Task: estimate the HSE06 result for a N-for-O substitution (NO) in zircon (ZrSiO₄).
Answer: nearest-neighbour N–O distance, charge state +5 1.15 Å, N off-site displacement, q = +5 1.65 Å, nearest-neighbour N–O distance, charge state +4 1.15 Å, N off-site displacement, q = +4 1.26 Å, nearest-neighbour N–Si distance, charge state 0 1.71 Å and N off-site displacement, q = 0 0.01 Å